Calculated properties

With r2SCAN, we obtain for HfV2C (Cmmm) a mean atomic volume of 14 Å3/atom.

Calculations on cubic Sc<sub>2</sub>HgIn (Fm-3m) with HISS yield a mean atomic volume of 22 Å3/atom.